elpasolite-type Rb2NaAlF6 by PBEsol -> V/N 14.4 Å^3/atom
Ta3Nb3C2S4 [No. 164] by MACE-MPA-0 (machine-learned potential) -> K0 174 GPa
LiMnP2O7 [No. 4] by r2SCAN -> magnetic moment 0.36 μ_B/atom
WTeSe, two-dimensional structure, +2.25% in-plane biaxial strain by PBEsol -> average in-plane stress (tensile positive) 2.700 N/m